{"compound": "a-InZnO (In:Zn = 1:1)", "system": "Zn atom (bonded to 4 O; to 5 O without the defect; 3.51 Å from the defect) at interstitial H (charge +1; as a hydroxyl; nearest metals Zn at 2.2 Å, Zn at 2.3 Å, In at 2.4 Å, Zn at 2.8 Å and In at 2.9 Å)", "method": "r2SCAN", "remark": "such values missed their lab check; a learned potential made the glass", "⁶⁷Zn NQCC (C_Q) [MHz]": 24.2, "electric field gradient asymmetry parameter": 0.55}
{"compound": "a-GaZnO (Ga:Zn = 1:2)", "system": "Zn atom (bonded to 4 O; 2.77 Å from the defect) at interstitial H (charge -1; as H on metal; nearest metals Zn at 1.7 Å, Zn at 1.7 Å, Zn at 2.8 Å, Ga at 2.8 Å and Zn at 3.1 Å)", "method": "LAK on r2SCAN geometries", "remark": "such values missed their lab check; a learned potential made the glass; usually not the lowest form at this charge", "⁶⁷Zn NQCC (C_Q) [MHz]": 26.5}
{"compound": "InGaZnO4 (amorphous, quench rate = 270 K/ps)", "system": "Zn atom (bonded to 4 O; 2.46 Å from the defect) at interstitial H (charge -1; as a hydroxyl; nearest metals Zn at 2.5 Å, In at 2.7 Å, Ga at 2.9 Å, In at 3.0 Å and In at 3.0 Å)", "method": "HSE06 on r2SCAN geometries", "remark": "such values missed their lab check; a learned potential made the glass; it may ionize in a larger cell; metals trap two of the electrons, and in HSE06 such forms are almost never as stable as charge +1", "⁶⁷Zn NQCC (C_Q) [MHz]": -20.8}
{"compound": "a-InZnO (In:Zn = 1:3)", "system": "Zn atom (bonded to 4 O; 3.77 Å from the defect) at an O vacancy (charge 0; the missing O was bonded to 2 In and 1 Zn; nearest metals Zn at 1.6 Å, In at 1.9 Å, In at 2.3 Å, Zn at 2.7 Å and Zn at 3.1 Å)", "method": "LAK on r2SCAN geometries", "remark": "such values missed their lab check; a learned potential made the glass; it may ionize in a larger cell", "⁶⁷Zn NQCC (C_Q) [MHz]": 10.1}
{"compound": "amorphous In-Ga-Zn-O (In:Ga:Zn = 2:1:3)", "system": "Zn atom (bonded to 4 O; 3.38 Å from the defect) at an O vacancy holding one H (charge +1; as H on metal; the missing O was bonded to 2 In, 1 Ga and 1 Zn; nearest metals In at 2.1 Å, In at 2.3 Å, Ga at 2.3 Å, Zn at 3.0 Å and Zn at 3.4 Å)", "method": "LAK on r2SCAN geometries", "remark": "such values missed their lab check; a learned potential made the glass", "⁶⁷Zn NQCC (C_Q) [MHz]": 21.8}
{"compound": "amorphous In-Ga-Zn-O (In:Ga:Zn = 1:1:2)", "system": "Zn atom (bonded to 4 O; 3.47 Å from the defect) at an O vacancy (charge 0; the missing O was bonded to 1 In and 2 Zn; nearest metals In at 1.8 Å, Zn at 1.8 Å, Zn at 2.2 Å, Zn at 2.8 Å and In at 3.4 Å)", "method": "HSE06 on r2SCAN geometries", "remark": "such values missed their lab check; a learned potential made the glass", "⁶⁷Zn NQCC (C_Q) [MHz]": 12.9}
{"compound": "amorphous In-Ga-Zn-O (In:Ga:Zn = 2:2:1)", "system": "Zn atom (neighbours O at 1.94, 2.01, 2.06 and 2.13 Å; H at 1.91 Å; nearest metal Zn at 2.99 Å; 1.91 Å from the defect) at interstitial H (charge -1; as H on metal; nearest metals Zn at 1.9 Å, In at 1.9 Å, In at 2.1 Å, In at 3.2 Å and In at 3.3 Å)", "method": "LAK on r2SCAN geometries", "remark": "such values missed their lab check; a learned potential made the glass; usually not the lowest form at this charge; the sign means little, as η is near 1", "⁶⁷Zn NQCC (C_Q) [MHz]": -18.6, "electric field gradient asymmetry parameter": 0.96}
{"compound": "amorphous In-Ga-Zn oxide (In:Ga:Zn = 2:1:1)", "system": "Zn atom (bonded to 4 O at 1.92 to 2.12 Å), defect-free, quenched sample 5", "method": "LAK on r2SCAN geometries", "remark": "such values missed their lab check; a learned potential made the glass", "⁶⁷Zn NQCC (C_Q) [MHz]": -17.7}
{"compound": "a-InZnO (In:Zn = 5:1)", "system": "Zn atom (bonded to 5 O; 3.44 Å from the defect) at interstitial H (charge -1; as a hydroxyl; nearest metals Zn at 2.1 Å, In at 2.5 Å, In at 2.5 Å, In at 2.6 Å and In at 3.2 Å)", "method": "HSE06 on r2SCAN geometries", "remark": "such values missed their lab check; a learned potential made the glass; it may ionize in a larger cell; metals trap two of the electrons, and in HSE06 such forms are almost never as stable as charge +1", "⁶⁷Zn NQCC (C_Q) [MHz]": -19.9}
{"compound": "amorphous In-Ga-Zn-O (In:Ga:Zn = 1:1:4)", "system": "Zn atom (bonded to 4 O; 3.43 Å from the defect) at an O vacancy (charge 0; the missing O was bonded to 1 In, 1 Ga and 1 Zn; nearest metals In at 1.1 Å, Zn at 1.8 Å, Ga at 2.9 Å, Zn at 3.1 Å and Zn at 3.3 Å)", "method": "r2SCAN", "remark": "such values missed their lab check; a learned potential made the glass", "⁶⁷Zn NQCC (C_Q) [MHz]": -12.8, "electric field gradient asymmetry parameter": 0.65}
{"compound": "a-GaZnO (Ga:Zn = 1:5)", "system": "Zn atom (bonded to 5 O; 3.66 Å from the defect) at interstitial H (charge -1; as H on metal; nearest metals Zn at 1.6 Å, Zn at 1.7 Å, Zn at 2.2 Å, Zn at 2.8 Å and Zn at 3.2 Å)", "method": "HSE06 on r2SCAN geometries", "remark": "such values missed their lab check; a learned potential made the glass; usually not the lowest form at this charge; includes a lasting rearrangement of the glass", "⁶⁷Zn NQCC (C_Q) [MHz]": -19.4}
{"compound": "amorphous In-Ga-Zn oxide (In:Ga:Zn = 1:3:6)", "system": "Zn atom (bonded to 4 O; 3.72 Å from the defect) at interstitial H (charge -1; as a hydroxyl; nearest metals Zn at 2.4 Å, Zn at 2.4 Å, Zn at 2.6 Å, Ga at 2.7 Å and Ga at 2.8 Å)", "method": "HSE06 on r2SCAN geometries", "remark": "such values missed their lab check; a learned potential made the glass; metals trap two of the electrons, and in HSE06 such forms are almost never as stable as charge +1; includes a lasting rearrangement of the glass", "⁶⁷Zn NQCC (C_Q) [MHz]": 33.1}